DFT results

Compound & Symmetry & Case & Theory & Remark & Result \\
\hline
Cu3Au-type MnPt$_{3}$ & - & tin-on-platinum substitution, 1 in every 24 substituted & r²SCAN & - & D(E) averaged from about 0.4 eV below to about 0.4 eV above E$_{F}$ 0.587 states/eV per atom; spin polarization around the Fermi energy 16.34 %; total spin moment per cell 35.45 Bohr magnetons; max. atomic spin moment m$_{s}$ 4.144 Bohr magnetons \\
ScSb$_{3}$Se$_{4}$S$_{2}$ & Pm & - & PET-OMat-S+D3(BJ) (machine-learned potential) & - & bulk modulus B 37 GPa \\
SbS$_{2}$ & C2/m & freestanding sheet, 1L & optB88-vdW & - & IP 5.02 eV \\
PdS & P63/mmc & (11-20) surface, 5.4 Å film & r²SCAN & - & D(E) averaged from about 0.2 eV below to about 0.2 eV above E$_{F}$ 0.582 states/eV per atom \\
K$_{2}$TlAgH$_{4}$ & Imm2 & - & HSE & doubtful: the cell and its end members may not have kept one structure & enthalpy of mixing ΔH$_{mix}$ from the Imm2 end members Tl$_{3}$AgH$_{4}$ and K$_{3}$AgH$_{4}$ -108.9 meV atom⁻¹ \\
CsNaTe & P4/nmm & (100) face, 7.9 Å thick film & GGA-PBEsol & - & electron affinity (EA) 2.23 eV \\
Ti$_{2}$Pd$_{3}$Te$_{8}$Se$_{2}$ & P3m1 & - & r²SCAN+rVV10+SOC & - & D(E) averaged from about 0.4 eV below to about 0.4 eV above E$_{F}$ 0.569 states/eV per atom \\
Al2PAs & C2/m & - & LDA & - & D(E) averaged from about 0.4 eV below to about 0.4 eV above E$_{F}$ 0.224 states/eV per atom \\
RuK2F6 & P-3m1 & - & LDA & - & D(E) averaged from about 0.4 eV below to about 0.4 eV above E$_{F}$ 0.457 states/eV per atom; spin polarization around the Fermi energy -97.95 %; max. atomic spin moment m$_{s}$ 1.434 Bohr magnetons \\
Sn$_{3}$Ge$_{2}$Si & Pmm2 & phosphorus-on-silicon substitution (site 1 of 2), 1 in every 4 substituted & LDA & - & D(E) averaged from about 0.4 eV below to about 0.4 eV above E$_{F}$ 0.138 states/eV per atom \\
Ag$_{4}$C$_{4}$N$_{4}$Te$_{3}$S & Pm & - & vdW-DF2 & doubtful: it includes the strain energy of another functional's geometry & enthalpy of mixing ΔH$_{mix}$ from the Pnnm end members AgCNS and AgCNTe 8.398 meV atom⁻¹ \\
CaV$_{4}$O$_{10}$ & Pm & zirconium-on-vanadium substitution (site 1 of 4), 1 in every 8 substituted & r²SCAN & - & D(E) averaged from about 0.4 eV below to about 0.4 eV above E$_{F}$ 0.171 states/eV per atom; max. atomic spin moment m$_{s}$ 0.679 Bohr magnetons \\
Mg$_{2}$Zn$_{3}$S$_{3}$Te$_{2}$ & R3m & (11$\bar{2}$0) face, 6.1 Å thick film & GGA-PBEsol & - & specific surface energy 0.42 J/m² \\
ordered Ga$_{0.5}$Al$_{0.5}$Sb & Pmm2 & neutral aluminum vacancy (site 1 of 3), simulation box of 24 atoms & HSE & - & calculated largest energy gap near the Fermi level 0.747 eV; calculated HOMO-LUMO energy gap ΔE$_{HL}$ 0.000 eV \\
SrAuGa$_{2}$Sn & Imm2 & (100) face, 4.4 Å thick film & GGA-PBEsol & - & WF 3.91 eV \\
Hf$_{2}$ZrTiN$_{4}$ & R$\bar{3}$m & (11$\bar{2}$0) face, 7.9 Å thick film & optPBE-vdW & - & D(E) averaged from about 0.2 eV below to about 0.2 eV above E$_{F}$ 0.545 states/eV per atom \\
AgSe2NbO7 & Cmcm & Sb substituting for Se, 1 in 8 & r²SCAN+rVV10 & doubtful: it includes the strain energy of another functional's geometry & substitutional energy -0.87 eV \\
NaLiMnI$_{4}$ & I$\bar{4}$ & - & GGA-PBEsol & - & elastic constant C$_{33}$ 7.48 GPa; elastic constant C$_{44}$ 2.95 GPa; max. atomic spin moment m$_{s}$ 4.364 Bohr magnetons; Hill-averaged Poisson ratio 0.371; polycrystalline longitudinal elastic wave velocity v$_{l}$ 1.576 km s⁻¹; v$_{t}$ (polycrystal) 0.714 km s⁻¹ \\
RuIr$_{2}$Co & Cm & (010) face, 6.7 Å thick film & GGA-PBEsol & - & avg. NN distance r$_{NN}$ 2.517 Å; distance between the top and bottom atomic planes of the slab 5.155 Å; minimum nearest-neighbour distance 2.439 Å \\
SrCu$_{2}$SiS$_{4}$ & I$\bar{4}$2m & (100) face, 15.3 Å thick film & HSE & - & specific surface energy 0.37 J/m² \\
wurtzite indium antimonide & - & tellurium-on-indium substitution, dopant: Te, 5.56% & optPBE-vdW & doubtful & total spin moment per cell 0.464 Bohr magnetons; max. atomic spin moment m$_{s}$ 0.069 Bohr magnetons \\
LaZnGe & I$\bar{4}$m2 & - & MACE-MPA-0 (machine-learned potential) & - & bulk modulus B 66 GPa \\
fluorite-type CoSi2 & Fm-3m & As substituting for Co, 1 in 8 & LDA & - & D(E) averaged from about 0.4 eV below to about 0.4 eV above E$_{F}$ 0.242 states/eV per atom \\
Ti3VB4 & Cm & - & RPA@r²SCAN & - & E$_{f}$ -0.84 eV per atom \\
CsVP$_{2}$S$_{7}$ & C2 & neutral sulfur antisite on the phosphorus site, simulation box of 33 atoms & r²SCAN & - & total spin moment per cell 5 Bohr magnetons; max. atomic spin moment m$_{s}$ 1.778 Bohr magnetons \\
chalcopyrite CuBSe$_{2}$ & - & zinc-on-boron substitution, 1 in every 8 substituted & HSE & doubtful: it includes the strain energy of another functional's geometry & substitutional energy -0.40 eV \\
Hf$_{4}$TiSSe$_{9}$ & Cm & - & PET-OMAD-S+D3(BJ) (machine-learned potential) & without LO-TO splitting & highest optical phonon frequency at Γ 316 1/cm \\
ZrVS$_{4}$ & Pc & bromine-on-sulfur substitution (site 3 of 4), 1 in every 16 substituted & r²SCAN & - & D(E) averaged from about 0.4 eV below to about 0.4 eV above E$_{F}$ 0.210 states/eV per atom; spin polarization around the Fermi energy 93.11 %; total spin moment per cell 4.999 Bohr magnetons; max. atomic spin moment m$_{s}$ 1.577 Bohr magnetons \\
Al$_{4}$InGaP$_{4}$As$_{2}$ & Cm & - & GGA-PBEsol & - & atomic volume 22.0 Å^3/atom \\
TaNbWMo & Cmm2 & neutral niobium antisite on the molybdenum site, 36-atom cell, μ$_{i}$ = μ$_{i}$(pure element) & PET-OMat-S (machine-learned potential) & - & energy of formation 0.15 eV \\
CsAsH & C2/m & (010) surface, 5.6 Å film & HSE & - & specific surface energy 0.23 J/m² \\
CaAlSi & I4$_{1}$md & - & GGA-PBEsol & without LO-TO splitting & highest optical phonon frequency at Γ 437 1/cm \\